DFT results

GGA-PBEsol gives wurtzite-type AlN with boron substituted on 4.17% of the cation sites ((0001) film at +2% biaxial strain, one quasi-random Al46B2N48 cell, uniform polarization reversal through the layered hexagonal structure) (remark: not checked against measurements) a switching barrier of 264.8 meV per formula unit and an energy of the reversed state relative to the start, with the dopants left in place of 0.0 meV per formula unit.
r²SCAN gives an In atom (bonded to 5 O; 3.69 Å from the defect) at an O vacancy (charge +2; the missing O was bonded to 2 In and 1 Ga; nearest metals Ga at 1.8 Å, In at 2.5 Å, In at 2.6 Å, In at 2.9 Å and In at 3.4 Å) in non-crystalline In-Ga oxide of metal composition In:Ga = 2:1 (remark: not checked against measurements; a learned potential made the glass; includes a lasting rearrangement of the glass; without the cell's charged background, about 0.2 eV higher per unit of positive charge; with the core hole its sign may differ) an initial-state In 1s binding-energy shift (relative to its element's mean in the defect-free film) of -0.67 eV and an initial-state In 1s binding-energy shift (relative to the same atom without the defect) of 0.00 eV.
DD-RSH-CAM gives interstitial Ta in zinc-blende GeSi (space group F-43m) (remark: a lower state may be missing; this method missed its lab check) a lowest stable charge of -1 e.
HSE06 on r2SCAN geometries predicts that an O atom (bonded to 1 In and 3 Zn; 2.45 Å from the defect) at interstitial H (charge -1; as H on metal; nearest metals Zn at 1.7 Å, Zn at 1.7 Å, Zn at 2.5 Å, Zn at 2.7 Å and Zn at 2.8 Å) in non-crystalline In-Zn oxide of metal composition In:Zn = 1:3 (remark: such values missed their lab check; a learned potential made the glass; usually not the lowest form at this charge; the sign means little, as η is near 1) has a quadrupole coupling C_Q of ¹⁷O of 2.87 MHz.
harmonic transition-state theory on optB88-vdW//rev-vdW-DF2 predicts that the reaction H2* → 2 H* on Si-terminated CoSi2(111) precovered with 2.0 Co(Cp) per nm² (1.49 nm² cell) (remark: the same calculation in rev-vdW-DF2 missed its lab check on clean surfaces' barriers) has a log10 of the forward rate constant in s⁻¹ (200 °C) of 0.7, a log10 of the forward rate constant in s⁻¹ (300 °C) of 2.5, a log10 of the forward rate constant in s⁻¹ (400 °C) of 3.8, a log10 of the backward rate constant in s⁻¹ (300 °C, per site at unit coverages) of 2.2 and a log10 of the reaction probability per collision from the gas (300 °C, if the layer doesn't block it) of -9.9.
HSE06-D3(BJ)//r2SCAN+rVV10 predicts that the reaction [C6H6N]* + MoO2Cl2 → Cl* + [C6H6N]MoO2Cl at a full inhibitor layer of aniline (bound by aniline + OH* → C6H6N* + H2O; 2.7 per nm²), less one molecule per cell, on non-crystalline TiO2 with 4.1 surface OH groups per square nanometer (1.46 nm² cell) (remark: not checked against measurements; a higher saddle may lie on the way; an unconfirmed saddle; one patch of a glass that a learned potential made) has a transition-state energy (relative to the separated reactants) of -1.01 eV and an activation barrier (from the adsorbed state) of 0.55 eV.
PBE0-D3(BJ)/SMD//B3LYP-D4 predicts that the aqueous cleavage of the Si-O bond of Si(OH)2F-OSiH3 (a cluster model of SiO2) by NH2OH (by its O) (3 further explicit waters, etchant at 1 mol/L, an alternative to the lowest path found, associative path) (remark: this method missed its lab check) has a Gibbs energy barrier at 25 °C (largest rise from the reactants or any minimum reached first) of 79.0 kJ/mol.
RPBE on r2SCAN+rVV10 geometries gives one V atom on free-standing monolayer 1H-WS2 with one W vacancy (remark: the same calculation in r2SCAN+rVV10 missed its lab check) a binding energy (at its deepest site, against the free atom, positive if bound) of 11.13 eV, an energy relative to the free atom (at the transition state for passing through) of -5.09 eV, an energy relative to an adatom on the pristine sheet (at its deepest site) of -9.58 eV and an energy relative to an adatom on the pristine sheet (at the transition state for passing through) of -3.55 eV.
HSE06 ΔSCF on r2SCAN geometries gives interstitial Ru in wurtzite GaN (space group P63mc) (charge +2, atom: Ru with 6 N at 2.21 to 2.25 Å and 6 Ga at 2.30 to 2.73 Å, part of the defect) (remark: such values missed their lab check, which had only other elements) a core-level Ru 3d binding-energy shift (relative to Ru on Ga's site at charge +1) of -0.84 eV.
DLPNO-CCSD(T)/CBS//B3LYP-D4 plus ωB97M-V/SMD solvation predicts that the aqueous reaction H2O2 + Si(OH)(GeH3)(SiH3)2 → H2O + Si(OH)(SiH3)2(OGeH3) (undissociated molecules at 1 mol/L in pure water, no explicit solvent) (remark: checked against only a few measurements) has a Gibbs energy of reaction at 25 °C of -450.1 kJ/mol.
r²SCAN gives an O atom (bonded to 1 In, 1 Ga and 1 Zn; 2.66 Å from the defect) at an O vacancy (charge 0; the missing O was bonded to 2 In and 2 Zn; nearest metals Zn at 1.7 Å, In at 1.9 Å, In at 2.1 Å, Zn at 2.6 Å and Zn at 3.2 Å) in InGaZnO4 quenched into the amorphous state at 270 K ps⁻¹ (remark: not checked against measurements; a learned potential made the glass; with the core hole its sign may differ) an initial-state O 1s binding-energy shift (relative to its element's mean in the defect-free film) of -0.15 eV and an initial-state O 1s binding-energy shift (relative to the same atom without the defect) of 0.13 eV.
r²SCAN gives scandium trialuminide (space group Pm-3m) (L12 structure, in shear on (111) along [1-10], other stresses relaxed) a shear modulus (at small strain) of 85 GPa.
r2SCAN on PBEsol geometries gives Nb on Ru's site at the basal ⟨a⟩ edge dislocation in Ru (space group P63/mmc) (Burgers vector 1/3⟨11-20⟩, line along ⟨1-100⟩, glide plane (0001), one defect per 9.3 Å of line) (remark: this method missed its lab check in other metals) a binding energy to the dislocation (positive if they attract) of 1.26 eV.
r²SCAN gives slip by [001] on (110) in IrAl (space group Pm-3m) a slip vector length of 2.994 Å.
rev-vdW-DF2 gives MoO(OH)* → MoO2* + H* on Mo(321) (remark: this method missed its lab check) an activation barrier from the adsorbed reactant of 0.39 eV.
DFT-LDA gives perovskite-phase SrTiO3 with 2 sodium substituted for strontium and 1 oxygen vacancy for every 4 formula units (lowest arrangement found, stress-free, space group Cm, pseudocubic axes a ≤ b ≤ c, single domain at 0 K and fixed strain) (remark: the same calculation in r2SCAN+rVV10 missed its lab check; omits the quantum motion that keeps real SrTiO3 non-polar) a lowest principal static permittivity of 22.8, a middle principal static permittivity of 23.2 and a highest principal static permittivity of 38.8.
PBE0-D3(BJ)//ωB97X-D3(BJ) predicts that the gas-phase dissociation AlH2(NHtBu) → AlH(NHtBu) + H (remark: not checked against measurements) has a bond dissociation energy at 0 K of 3.40 eV.
r2SCAN on HSE06 geometries gives Ru on Hf's site in monoclinic HfO2 (space group P21/c) (charge +1, spin 3/2, about C1 symmetry, nucleus: O with 1 Ru at 2.06 Å and 3 Hf at 2.20 to 2.43 Å, 2.06 Å from the atom with the most spin) a quadrupole coupling eQVzz/h of ¹⁷O of -3.53 MHz and a net spin on the atom (in its Voronoi cell) of 0.104 electrons.
B2GP-PLYP-D3(BJ)//ωB97X-D3(BJ) gives gaseous ZrF (name: zirconium monofluoride) (remark: a ground state's spin is unsure; spin-contaminated) a vertical ionization energy of 6.72 eV.
PW6B95-D3(BJ)//ωB97X-D3(BJ) gives Al(CH3)3 + H2O2 → Al(CH3)2(OOH) + CH4 (gas-phase protonolysis) a reaction enthalpy at 298 K of -160.9 kJ/mol.
transition-state theory on HSE06-D3(BJ)//r2SCAN+rVV10 gives the reaction Sc (adatom) + In (top layer) → Sc (top layer) + In (adatom) (an adatom's exchange into the top layer) on InN(10-10) clean surface (1.61 nm² cell) (remark: not checked against measurements; its electronic state is in doubt) a log10 of the rate constant of crossing the barrier in s⁻¹ (400 °C) of 11.3, a log10 of the rate constant of crossing the barrier in s⁻¹ (550 °C) of 11.6 and a log10 of the rate constant of crossing the barrier in s⁻¹ (700 °C) of 11.8.
vdW-DF2 gives AlEt3 adsorbed on bare NiSi(010), in the setting Pnma, whose b is the shortest axis (coverage 0.89 per nm², intact) (remark: not checked against measurements; the thin slab distorts; counts from the monomer, though the vapour can be largely dimers; the surface is metastable, as it has a lower form; at best metastable, as a reacted form is lower in r2SCAN+rVV10) an adsorption energy (negative if bound) of -0.50 eV.
ωB97X-D3(BJ) predicts that gaseous TaO2Cl⁻ (doublet, anion of: chlorodioxotantalum) has a harmonic wavenumber (mode 1 of 6 in ascending order) of 94 cm-1, a harmonic wavenumber (mode 2 of 6 in ascending order) of 146 cm-1, a harmonic wavenumber (mode 3 of 6 in ascending order) of 276 cm-1, a harmonic wavenumber (mode 4 of 6 in ascending order) of 354 cm-1, a harmonic wavenumber (mode 5 of 6 in ascending order) of 889 cm-1 and a harmonic wavenumber (mode 6 of 6 in ascending order) of 957 cm-1.
As measured, Si (Fd-3m) has a defect level above the valence band of 0.76 eV (for Ni, acceptor) and a defect level below the conduction band of 0.39 eV (single crystal, for Ni, acceptor, substitutional, DLTS). r2SCAN with HSE06 band edges gives Ni_Si in elemental silicon (remark: less sure for a partly filled d or f shell; this method missed its lab check) a transition level above valence band (0/-1) of 0.73 eV and a transition level below conduction band (0/-1) of 0.41 eV.
transition-state theory on ωB97M-V//r2SCAN+rVV10 predicts that the reaction [CH3O3S]* + Mo(CO)6 → [CH3O3S]Mo(CO)5* + CO at a full inhibitor layer of methanesulfonic acid (bound by MeSO3H + OH* → CH3SO3* + H2O; 3.6 per nm²), less one molecule per cell, on amorphous Al2O3 with 7.2 OH per nm² (1.11 nm² cell, gas at 10 Pa) (remark: not checked against measurements; one patch of a glass that a learned potential made; the slab has a lower form; with estimated vibrations) has a Arrhenius activation energy of the reaction from the adsorbed state (250 °C) of 1.46 eV, a log10 of the rate constant of the reaction from the adsorbed state in s⁻¹ (250 °C) of -1.2, a log10 of the reverse rate constant in s⁻¹ (250 °C) of 7.4 and a log10 of the reaction probability per collision (250 °C) of -10.7.
B3LYP-D4/C-PCM gives the second transition state in the aqueous cleavage of the Si-N bond of Si(OH)3-NHSiH3 (a cluster model of silicon nitride) by OH⁻ with N(CH3)4⁺ (3 further explicit waters, etchant at 1 mol/L, its parts already together, associative path; at this point: H transfer) a Si-N distance (bond to the leaving group) of 1.932 Å and a magnitude of the imaginary frequency of 1075 cm-1.
ωB97M-V//ωB97X-D3(BJ) gives the gas-phase abstraction Ti(N(CH3)2)4 + CH3 → Ti(CH3NCH2)(N(CH3)2)3 + CH4 (remark: this method missed its lab check on activation energies) an activation enthalpy at 298 K (from separated reactants, doublet path) of 32.5 kJ/mol.
binary-encounter-Bethe (BEB) theory on Hartree-Fock orbitals with an ωB97M-V threshold predicts that gaseous ScCp3 (name: tris(cyclopentadienyl)scandium) (remark: not checked against measurements; Hartree-Fock's electronic state may differ from DFT's) has an electron-impact ionization rate coefficient (Maxwellian electrons, kT = 2 eV) of 2.2e-15 m³/s, an electron-impact ionization rate coefficient (Maxwellian electrons, kT = 3 eV) of 1.2e-14 m³/s, an electron-impact ionization rate coefficient (Maxwellian electrons, kT = 5 eV) of 6.1e-14 m³/s and an electron-impact ionization rate coefficient (Maxwellian electrons, kT = 10 eV) of 2.7e-13 m³/s.
r2SCAN on r2SCAN+rVV10 geometries predicts that substitutional As on the N site at the 180° domain wall lying in the (10-10) plane of wurtzite AlN (the zigzag inversion boundary IDB*, charge 0, one defect per 185 Å² of wall) (remark: not checked against measurements) has a size of its energy difference between the two domains of 0.000 eV.
harmonic transition-state theory on r2SCAN+rVV10//rev-vdW-DF2 gives the reaction Rh(cyclo[CCHCHCHCH])(CO)2* → Rh(CO)2* + cyclo[CCHCHCHCH]* on Rh(111) (remark: the same calculation in rev-vdW-DF2 missed its lab check on barriers; a ligand is bound by another atom than usual; the saddle has no imaginary mode on a rigid slab; the slab's lower magnetic state isn't used) a log10 of the forward rate constant in s⁻¹ (200 °C) of 4.6, a log10 of the forward rate constant in s⁻¹ (300 °C) of 6.0 and a log10 of the forward rate constant in s⁻¹ (400 °C) of 7.0.
rev-vdW-DF2 predicts that inward migration of carbon at the Al/Co-terminated (110) surface of CoAl (1.5 C atoms/nm², from its most stable site up to 2.15 Å deep to that 2.15 to 4.3 Å deep) (remark: not checked against measurements) has an overall barrier (without zero-point energy) of 2.34 eV, a zero-point correction to the barrier of -0.02 eV and a rate prefactor (300 °C) of 8.2e+12 s⁻¹.
CCSD(T)//ωB97X-D3(BJ) predicts that gas-phase ligand exchange between AlCl3 and SiH(CH3)3 to form AlHCl2 and SiCl(CH3)3 (remark: not checked against measurements) has a reaction enthalpy at 298 K of 34.1 kJ/mol.